At the GGA-PBEsol level, La substituting for Sc (site 1 of 2) in Sc4InSnC2 (space group P-6m2) (1 in 16) shows a density of states within about 0.4 eV of the Fermi energy of 0.518 states/eV per atom.